Computed values

compound  space group  case  theory  surface formation energy [J/m²]
SrGe4O9 (02-21)  P321, #150  -  r2SCAN  1.12
SrIrO3  Cmcm  (110) surface  r2SCAN  1.42